Simulation summary

Q: What does derived from Eliashberg theory (on r²SCAN's linear response, with PBEsol's spin-orbit correction) give for the Hf-Cu-Ga compound Hf2CuGa3 (Cm)?
A: The Jd (clean limit) is 0.00 MA/cm².